Computed values

Formula  System  Theory  Remark  Common logarithm of the net per-site reaction rate in s⁻¹ at 150 °C, competition from other reactions ignored  Common logarithm of the net per-site reaction rate in s⁻¹ at 250 °C, competition from other reactions ignored  Common logarithm of the net per-site reaction rate in s⁻¹ at 350 °C, competition from other reactions ignored
amorphous SiO2 with 4.1 OH/nm²  reaction O-H* + HfCp(NMe2)3 → O-Hf(C5H5)(NMe2)2* + HNMe2 (HfCp(NMe2)3 = (cyclopentadienyl)tris(dimethylamido)hafnium) at a full inhibitor layer of (dimethylamino)trimethylsilane (bound by SiMe3(NMe2) + H* → SiC3H9* + C2H7N; 2.8 per nm²), 1.45 nm² supercell, gas pressure 10 Pa  transition-state theory on rev-vdW-DF2//r²SCAN+rVV10  not checked against measurements; a spectator ligand has slipped on or left its metal; from a constrained structure, not a true saddle; one patch of a glass that a learned potential made; the slab has a lower form; with estimated vibrations  -29.9  -25.1  -21.9
bare ruthenium(0001)  reaction [C5H7O2]* + Ru(tmm)(CO)3 → [C5H7O2]Ru(tmm)(CO)2* + CO (Ru(tmm)(CO)3 = tricarbonyl(trimethylenemethane)ruthenium) at a full inhibitor layer of acetylacetone (enol) (bound by Hacac → C5H7O2* + ½ H2; 2.5 per nm²), 1.57 nm² supercell, gas pressure 10 Pa  transition-state theory on optB88-vdW//r²SCAN+rVV10  not checked against measurements; with estimated vibrations  -11.3  -9.4  -8.0
clean (100) surface of TiN  reaction Zr(NMe2)4 → C8H23N4Zr* + H* (by C-H scission, on the surface's metal atoms; Zr(NMe2)4 = tetrakis(dimethylamido)zirconium) at a full inhibitor layer of bis(dimethylamino)dimethylsilane (bound by SiMe2(NMe2)2 → SiC4H12N* + C2H6N*; 1.1 per nm²), less one molecule per cell,, 1.78 nm² supercell, gas pressure 10 Pa  transition-state theory on r²SCAN+rVV10  not checked against measurements; assumes that the H is carried off; its electronic state is in doubt; with estimated vibrations  -2.6  0.4  2.4
amorphous HfO2 with 6.7 OH/nm²  reaction O-H* + Hf(NMe2)4 → O-Hf(NMe2)3* + HNMe2 (Hf(NMe2)4 = tetrakis(dimethylamido)hafnium) at a full inhibitor layer of butylamine (bound by BuNH2 + OH* → C4H10N* + H2O; 4.2 per nm²), less one molecule per cell,, 1.19 nm² supercell, gas pressure 10 Pa  transition-state theory on HSE06-D3(BJ)//r²SCAN+rVV10  not checked against measurements; from a constrained structure, not a true saddle; one patch of a glass that a learned potential made; the separated products may be too high; the top may be a constrained point on the way into the layer; with estimated vibrations  -5.9  -6.3  -6.5